Calculated properties

HISS predicts that O-deficient site (V_O) with added N close to the a-HfO₂/a-Al₂O₃ interface (in the amorphous Al₂O₃, 0.1 Å away from interface 1) (remark: one site in one model; a metastable level in HSE06; the defect moves or rebonds away from this site; includes a wider rearrangement of the stack; an unsure charge correction; its depth differs with its charge; the same calculation in HSE06 missed its lab check) has a transition level above valence band of amorphous HfO2 (+4/+3) of 2.26 eV.
TASK gives interstitial H near the a-HfO₂/a-SiO₂ interface (host a-HfO₂, depth from interface 1: 0.1 Å, bonded neighbors: 1 O at q = +1, 1 Si at q = -1) (remark: one site in one model; a metastable level in HSE06; includes a wider rearrangement of the stack; the H stays a proton, with its electrons on the stack's own atoms; not converged with the cell's size; the same calculation in HSE06 missed its lab check) a transition level above valence band of amorphous HfO2 (0/-1) of 1.35 eV.